With r²SCAN+rVV10, we obtain for a surface W atom (bonded to 10 W, and to W of the adsorbate; level with the adsorbate-free surface's top heavy atom) beside the adsorbed product of the step WF5* → WF4* + F* (earlier: WF6 dissociates at its bond to F) on bare (110)-oriented tungsten surface (adsorbed at an areal density of 0.88/nm²) (remark: the product may have lower forms) a d_min(W–W) of 2.66 Å, a longest W–W bond length of 3.27 Å and a W–W bond length to the adsorbate of 2.51 Å.